We ran r2SCAN on Al1 Ga3 N3 P1 in Pm, monoclinic and found that its formation energy is -0.63 eV/atom.

When Mg2Y2Au2AgZn in P-4m2 is calculated with rVV10, the volume is 21.1 Å³/atom.

When B2 CoGa in Pm-3m (+2% uniaxial strain along [001]) is calculated with SG4, the lowest optical phonon at the zone centre (negative if imaginary) is 244.0 cm⁻¹.

When Ba1 Ni1 Sn3 in I4mm, tetragonal (under biaxial strain of -1% in the (001) plane) is calculated with PBEsol (remark: without LO-TO splitting), the highest zone-center phonon is 207 cm-1.